DFT results

Ta6Pt7 (space group R-3m) by r2SCAN meta-GGA -> volume 16.6 Å³ per atom
Ga6AlNSb6 (space group Imm2) by GGA-PBEsol -> volume 25.2 Å³ per atom
AuTaS3 (space group Cmcm), at 4 GPa by GGA-PBEsol -> volume 17.3 Å³ per atom
HfV3 (space group P4/nmm) by MS1 -> volume 15.4 Å³ per atom